Within r2SCAN with a full core hole, an O atom (neighbours In at 2.14 Å (which has 4 O), In at 2.21 Å (6 O), Zn at 2.28 Å (4 O), In at 2.33 Å (5 O)) in amorphous In-Zn oxide (In:Zn = 5:1) (defect-free, quenched sample 7, rearranged to a lower form, 1 eV broadening, energy scale calibrated to ZnO's measured peak) (remark: such values missed their lab check; a learned potential made the glass) is found to have a X-ray absorption onset E_onset at the O K edge (0.25 Mb criterion) of 531.00 eV, a spectral centroid Ec of the oxygen K-edge absorption in the range 528 to 548 eV of 538.20 eV, an E_peak (O K-edge XAS, peak 1 of 3) of 532.7 eV, an O K-edge photoabsorption peak location (no. 2 of 3) of 537.1 eV and an O K-edge absorption peak energy (3rd of 3 peaks) of 546.3 eV.

Within rev-vdW-DF2, Cu(CH3C(O)CHC(CH2)O)(acac) adsorbed on Al/Cu-terminated η2-CuAl(001) (axes b < c < a) (acac: acetylacetonate) is found to have a net Bader charge of the adsorbate of -2.80 e, a work function shift on adsorption at 1 adsorbate per 1.48 nm² of -0.91 eV and a highest-frequency harmonic mode of the adsorbate of 3101 cm^-1.

the reactant complex of the gas-phase oxidative addition MoCp2 + GeH4 → MoH(GeH3)Cp2 (triplet spin state) was studied in ωB97X-D3(BJ), where its Ge-H internuclear distance for the bond broken in going from reactants to products equals 1.53 Å, its Mayer bond order of the reaction's scissile Ge–H bond equals 0.96, its r_Mo–Ge (bond formed during the reaction) equals 4.28 Å, its Mayer bond index of the Mo-Ge bond that the reaction creates equals 0.03, its r_Mo–H (bond formed during the reaction) equals 3.85 Å and its Mayer bond index of the Mo-H bond that the reaction creates equals 0.00.

Within r2SCAN on r2SCAN+rVV10 geometries, intact adsorbed RuO4 on wurtzite ZnO(101̄0) face after fluorination to 11.9 F atoms per nm² (surface coverage 0.75 nm⁻²) (remark: the surface is metastable, as it has a lower form) is found to have an E_vac(with adsorbate) − E_vac(without adsorbate) of -0.30 eV.